Cd2Zn2SSeTe2 in #38 / PBEsol / density ρ 5.533 g cm⁻³ / average nearest-neighbour interatomic distance 2.510 Å / a-axis length 4.200 Å / cell parameter along the b axis 8.551 Å / c-axis length 12.06 Å / Cd–neighbour distance averaged over the 4 closest atoms 2.684 Å
SnNb2 in #139, (001) facet, 18.1 Å thick film / MVS / electron work function 3.5 eV
In5RhSc in #123, yttrium incorporated on the scandium sublattice, substitution level 1/4 / HSE06 (remark: doubtful: it includes the strain energy of another functional's geometry) / substitutional energy -0.6 eV
Ni4Br5Cl3 in P1 / r²SCAN (remark: doubtful: it includes the strain energy of another functional's geometry) / enthalpy of mixing ΔH_mix from the P21/c end members NiCl2 and NiBr2 1.957 meV atom⁻¹
WZn2CuO6 in #1, neutral oxygen monovacancy (site 5 of 6), supercell of 30 atoms / PBEsol / total spin moment ms of the cell 1 μ_B / highest spin moment of any atom 0.427 μ_B
SrGeN2 in P21/c, (001) surface, 13.1 Å film / HSE06 / calculated E_gap 2.5 eV
SnPb3SSe3 in #25, arsenic incorporated on the selenium sublattice (site 2 of 3), substitution level 1/12 / PBEsol (remark: doubtful) / substitutional energy 1.1 eV
potassium tribromide in #2, (001) facet, 21.0 Å thick film / N12-SX / ionization potential (IP) 6.8 eV
Sn2Au2CuAg in #67, (110) facet, 10.6 Å thick film / HSE06 / electron work function 4.3 eV
MoO3 in P1, neutral O vacancy (site 12 of 12), 32-atom cell / AM05 / total spin moment ms of the cell 0.003 μ_B / highest spin moment of any atom 0.001 μ_B
Mo6TaTi2 in #12, (010) facet, 13.2 Å thick film / HSE06 / density of electronic states g(E) within roughly 0.2 eV on either side of the Fermi level 0.687 states/eV per atom
Sn4PbS5 in #79, (100) facet, 4.6 Å thick film / HISS / ionization potential (IP) 5.1 eV
Al3N2As in #186, magnesium incorporated on the aluminum sublattice (next to 4 N), substitution level 1/24 / vdW-DF3-opt2 / density of electronic states g(E) within roughly 0.4 eV on either side of the Fermi level 0.088 states/eV per atom
Y6AsSb5 in C2/m / PBEsol / formation energy from the elements -1.3 eV per atom
L10 VIr in P4/mmm, Co substituting for Ir, 1 in 16 / PBEsol / density of electronic states g(E) within roughly 0.4 eV on either side of the Fermi level 1.065 states/eV per atom
CuLaCaSe2Te in #63, lead incorporated on the copper sublattice, substitution level 1/6 / HSE06 / calculated largest gap near EF 1.032 eV / calculated gap between the highest occupied and lowest unoccupied levels 0.000 eV
MgPt4PdSb in P4/mmm, neutral Pd-on-Sb antisite, 28-atom cell / r²SCAN / mean outward relaxation of the nearest neighbours around the defect -0.005 Å / maximum host-atom displacement 0.019 Å
NaLiN6 in P2/m / r²SCAN / conduction-band effective mass 1.21 m₀
PtTmP in #187, (11-20) facet, 4.1 Å thick film / r²SCAN / density of electronic states g(E) within roughly 0.2 eV on either side of the Fermi level 1.061 states/eV per atom / spin polarization ratio near the Fermi energy -71.44 % / highest spin moment of any atom 1.545 μ_B
RuLa2BaO6 in #148, neutral lanthanum monovacancy, supercell of 40 atoms / PBEsol / calculated largest gap near EF 0.304 eV / calculated gap between the highest occupied and lowest unoccupied levels 0.000 eV
Pd5Au2Cu in Pbam, Ni substituting for Pd (site 3 of 3), 1 in 20 / HSE06 / density of electronic states g(E) within roughly 0.4 eV on either side of the Fermi level 0.476 states/eV per atom / highest spin moment of any atom 1.039 μ_B
SrMo15 in R-3m, close pair / r²SCAN / density of electronic states g(E) within roughly 0.4 eV on either side of the Fermi level 0.599 states/eV per atom
Y8Ge3PS4 in #166, neutral phosphorus interstitial, 32-atom simulation cell, with respect to the elemental phases / SevenNet-l3i5 (machine-learned potential) / ΔEf 0.3 eV
Fe8Co in I4/mmm, (100) surface, 8.4 Å film / PBEsol / calculated E_gap 0.0 eV
Cu2IrO5 in #15, sulfur incorporated on the oxygen sublattice (2-fold site), substitution level 1/30 / PBEsol / density of electronic states g(E) within roughly 0.4 eV on either side of the Fermi level 0.683 states/eV per atom
InLa4Cl5 in #2 / HSEsol / density of electronic states g(E) within roughly 0.4 eV on either side of the Fermi level 0.374 states/eV per atom
V2NbTa3C6 in #156, tungsten incorporated on the vanadium sublattice (site 2 of 2), substitution level 1/8 / PBEsol (remark: doubtful: the cells may differ in a second way, such as a distortion that only some of them made, so their differences needn't come from the stated change) / density of electronic states g(E) within roughly 0.4 eV on either side of the Fermi level 0.381 states/eV per atom
CoRhTa4 in #124 / MS-PBEl / density of electronic states g(E) within roughly 0.4 eV on either side of the Fermi level 0.840 states/eV per atom
AgY3Ca3S8 in #166 / HSE06 / calculated largest gap near EF 1.114 eV / calculated gap between the highest occupied and lowest unoccupied levels 1.114 eV
SrRh2O6 in P-31m / r²SCAN / density of electronic states g(E) within roughly 0.4 eV on either side of the Fermi level 0.412 states/eV per atom / spin polarization ratio near the Fermi energy -60.18 % / highest spin moment of any atom 0.992 μ_B
ordered Zr0.2Ti0.8Fe in #123, (110) facet, 8.4 Å thick film / HSEsol / electron work function 4.5 eV
ordered Sr0.5Ca0.5Te2 in #125, neutral calcium antisite on the tellurium site, 24-atom simulation cell, with respect to the elemental phases / HSE06 (remark: doubtful: it includes the strain energy of another functional's geometry) / ΔEf -0.6 eV